DFT results

DFT-r2SCAN gives La4Al3FeC4N4 (space group I-42m) a net magnetic moment μ of 0.10 μB per atom. TPSS predicts that a free-standing 2D crystal of In2S3 (indium sulfide) (space group Cm, monoclinic) (2 layers) has a m_e* of 0.40 m_e. DFT-r2SCAN predicts that tantalum-site bismuth in L12 TaCo3 (1 in 8) has an electronic DOS in a window of about ±0.4 eV centered on the Fermi energy of 0.855 states/eV per atom. DFT-PBEsol gives ScZrBi intermetallic (space group I4/mmm, tetragonal) an electronic DOS in a window of about ±0.4 eV centered on the Fermi energy of 0.922 states/eV per atom.